Simulation summary

compound, theory, shortest Ti-C bond length (center to ligand) [Å], max. Ti-C bond length (central atom to ligand) [Å], Ti-Cl internuclear separation (center-ligand) [Å], intrinsic atomic orbital partial charge on the central titanium [e], central-atom Ti charge from Bader charge analysis [e]
gaseous TiCpCl3, PBE0-D3(BJ), 2.338, 2.350, 2.213, 1.20, 1.98